We ran r2SCAN on MoNi20Zn2B6 (F-43m, #216) and found that its shear elastic modulus is 97 GPa and its modulus of elasticity is 258 GPa.
We ran r2SCAN on YHfSn (P4/nmm, #129) and found that its shear elastic modulus is 42 GPa.
We ran r2SCAN on MgBe2Cl6 (Fdd2, #43) and found that its shear elastic modulus is 6 GPa and its modulus of elasticity is 16 GPa.
When TaNb2N3 (P6_3/mmc, #194) is calculated with r2SCAN, the shear elastic modulus is 230 GPa and the modulus of elasticity is 564 GPa.
We ran r2SCAN on CrTi2N3 (C2/m) and found that its shear elastic modulus is 185 GPa and its modulus of elasticity is 455 GPa.
When Sr4SnO6 (R-3c, #167) is calculated with r2SCAN, the shear elastic modulus is 53 GPa and the modulus of elasticity is 134 GPa.
We ran r2SCAN on NiGa2 (Immm, #71) and found that its shear elastic modulus is 61 GPa and its modulus of elasticity is 156 GPa.
When Y2HfO5 (Pnma, #62) is calculated with r2SCAN, the shear elastic modulus is 75 GPa and the modulus of elasticity is 195 GPa.